Calculated properties

Q: What does vdW-DF2 give for triclinic NbO2(100) in P-1, triclinic (slab thickness = 8.3 Å)?
A: The electronic density of states near the Fermi level (within about 0.2 eV) is 0.344 states/eV per atom.

Q: What does DFT-PBEsol give for orthorhombic SrZn3(100) in Pmmn, orthorhombic (slab thickness = 6.4 Å)?
A: The electronic density of states near the Fermi level (within about 0.2 eV) is 0.593 states/eV per atom.